Simulation summary

| crystal | symmetry | functional | maximum site-projected spin moment [Bohr magnetons] |
|---|---|---|---|
| neodymium dioxide (NdO₂) | C2/m | HSE06 | 2.889 |
| Pu2O2ICl | P4mm | HSE06 | 4.367 |